formula & symmetry & case & functional & electron effective mass [m_e] & measured \\
\hline
As2Se3 & C2/m & under 1.5 GPa & r2SCAN+D3(BJ) & 0.15 & As2Se3 (phase not stated) at ambient pressure: electron mass 0.36 m_e \\